Simulation summary

[LDA] In4Al4P7As [#6], neutral vacant aluminum site (site 4 of 4), 32-atom cell, from the pure elements (remark: doubtful: it includes the strain energy of another functional's geometry): E_form = 4.62 eV
[HSE] In6P2As3Sb [#1], neutral antimony antisite on the arsenic site (site 2 of 3), 24-atom cell, from the pure elements: E_form = 0.50 eV
[r²SCAN] Ta5GaSi2 [#140], neutral vacant tantalum site (4-fold site), 32-atom cell, from the pure elements: E_form = 3.74 eV
[LDA] ZnV2O6 [#38], neutral zinc antisite on the vanadium site (7-fold site), 36-atom cell, from the pure elements (remark: doubtful: it includes the strain energy of another functional's geometry): E_form = 10.60 eV